First-principles data

According to DFT (r2SCAN), a neutral Ir vacancy in RuIr3Co3 (P63/m) (28-atom cell, from the pure elements) (remark: doubtful) has an energy of formation of 1.93 eV.